First-principles data

| compound | case | method | remark | surface excess stress parallel to the cell edge of length 5.11 Å (positive values indicate tension) [N/m] | surface stress f⊥ (perpendicular to the 5.11 Å cell edge, positive for tension) [N/m] | shear surface stress abs(f12) (axis 1 along the 5.11 Å lattice vector) [N/m] |
|---|---|---|---|---|---|---|
| vacuum-separated Hf₀.₅Zr₀.₅O₂ (010) slab containing 8 cation layers and constructed from the monoclinic structure (space group P21/c) | Hf and Zr in alternate planes, bare | r2SCAN+rVV10 | not checked against measurements | 0.91 | 4.66 | 0.37 |